According to HSEsol, a sheet of FeOCl (remark: not the ground state) has a net magnetic moment μ of 1.7 μB per atom.
At the HSE level, K2Sb2SSe3 (space group #1) shows a computed min. direct gap of 2.123 eV and a hole conductivity effective mass (directional harmonic mean) of 1.030 mₑ.
According to r²SCAN, Cd2Hg8Se3STe6 (space group #6) has a computed electronic band gap of 0.0 eV.
At the GLLB-SC level, t-ZrO2 (remark: doubtful) shows a hole conductivity effective mass (directional harmonic mean) of 1.799 mₑ.
At the MVS level, TlAu2PO4 (space group #121) shows a computed min. direct gap of 1.405 eV.
At the MACE-MPA-0 (machine-learned potential) level, Nb6GaAl (space group #187) (remark: without LO-TO splitting) shows a top zone-centre optical mode of 271 cm⁻¹.
At the DFT-LDA level, HfZr3S3Se5 (space group #8) (shear strain of +4.5% between the [010] and [100] directions) shows a computed electronic band gap of 0.3 eV.
At the MACE-MPA-0 (machine-learned potential) level, NbCo3NiAg (space group #9) shows a formation energy of 0.0 eV per atom.